When Cs3YF6 [Ia-3] is calculated with r²SCAN+rVV10, the magnetic moment is 0.00 μB per atom.
When cubic lanthanum [No. 217] is calculated with r²SCAN+rVV10, the magnetic moment is 0.00 μB per atom.
We ran r²SCAN+rVV10 on tetragonal Be4HgMg3Te8 [No. 81] and found that its magnetic moment is 0.00 μB per atom.
When triclinic Mo3Hg2I8 [No. 2] is calculated with vdW-DF3-opt2, the magnetic moment is 0.00 μB per atom.